compound, symmetry, method, result
Sc4TiCo5, P4/mmm, DFT-r2SCAN, elastic constant (C11) 216 GPa; elastic constant (C12) 57.0 GPa; elastic constant (C13) 59.6 GPa; elastic constant (C33) 213 GPa; elastic constant (C44) 66.5 GPa; elastic constant (C66) 65.9 GPa
Ca3Cu2Zn2Si4, Immm, DFT-r2SCAN, elastic constant (C11) 152 GPa; elastic constant (C12) 39.7 GPa; elastic constant (C13) 53.1 GPa; elastic constant (C22) 107 GPa; elastic constant (C23) 44.0 GPa; elastic constant (C33) 161 GPa
Cu3NbTe2Se2, Cmm2, r2SCAN+rVV10, elastic constant (C44) 23.4 GPa; elastic constant (C55) 21.9 GPa; elastic constant (C66) 29.0 GPa
Mg2Rh3Bi, P-3m1, DFT-r2SCAN, elastic constant (C11) 232 GPa; elastic constant (C12) 96.4 GPa; elastic constant (C13) 91.3 GPa; elastic constant (C33) 241 GPa; elastic constant (C44) 54.1 GPa; elastic constant (C14) -16.3 GPa
FeNi3P2, Ibam, DFT-r2SCAN, elastic constant (C11) 305 GPa; elastic constant (C12) 140 GPa; elastic constant (C13) 130 GPa; elastic constant (C22) 405 GPa; elastic constant (C23) 158 GPa; elastic constant (C33) 294 GPa
La8GeAs3Te4, R-3m, r2SCAN+rVV10, elastic constant (C11) 111 GPa; elastic constant (C12) 33.2 GPa; elastic constant (C13) 49.0 GPa; elastic constant (C33) 94.0 GPa; elastic constant (C44) 53.1 GPa; elastic constant (C14) -21.9 GPa
Ho6Ni2Ga, Immm, DFT-r2SCAN, elastic constant (C11) 92.9 GPa; elastic constant (C12) 42.2 GPa; elastic constant (C13) 57.0 GPa; elastic constant (C22) 103 GPa; elastic constant (C23) 38.6 GPa; elastic constant (C33) 102 GPa
PdGe2, Fm-3m, DFT-r2SCAN, elastic constant (C11) 120 GPa; elastic constant (C12) 107 GPa; elastic constant (C44) 10.7 GPa